Task: estimate the HSE06 result for ScIn2GaN4 (space group Pmm2).
Answer: theoretical E_gap 1.33 eV

Task: estimate the LDA result for V5Ga (space group Cmmm).
Answer: theoretical E_gap 0.00 eV

Task: estimate the HSE06 result for AuP2 (space group P21/c).
Answer: theoretical E_gap 0.55 eV

Task: estimate the LDA result for BaYTe2F (space group P4/mmm).
Answer: theoretical E_gap 0.56 eV

Q: What does HSE06 give for Sn2PbSiO8 (space group Cmm2)?
A: The theoretical E_gap is 2.13 eV.

Task: estimate the PBEsol result for Lu2PdAg (space group P4/mmm) (fixed Y2PdAg cell).
Answer: theoretical E_gap 0.00 eV

Q: What does HSE06 give for Cd4STe3 (space group R3m)?
A: The theoretical E_gap is 1.06 eV.

Q: What does AM05 give for Pd2AuSn2 (space group P-3m1)?
A: The theoretical E_gap is 0.00 eV.